1. BaAuZn<sub>2</sub> (R3m, rhombohedral): PBEsol (remark: without LO-TO splitting) top zone-centre optical mode 185 cm-1
2. Li<sub>2</sub>Ga<sub>2</sub>Se<sub>3</sub>Te (C2, monoclinic): LDA (remark: doubtful: it includes the strain energy of another functional's geometry) formation energy -0.80 eV/atom
3. S (sulphur) (P3<sub>2</sub>21, trigonal), uniaxially strained by +0.75% along [0001]: HSE06+D3 a 8.022 Å, c-axis length 4.359 Å, ρ<sub>calc</sub> 1.972 g/cm³, average nearest-neighbor distance 2.044 Å, distance from sulfur to the closest atom in its first coordination shell 2.043 Å, longest S–neighbour distance in the first coordination sphere 2.048 Å [experiment: unstrained S (octahedral (orthorhombic), Fddd): density = 2.07 g/cm³ (273 K)]
4. ScMn<sub>3</sub>Pb<sub>2</sub> (P-3m1, trigonal): PBEsol (remark: not the ground state) B<sub>0</sub> 90 GPa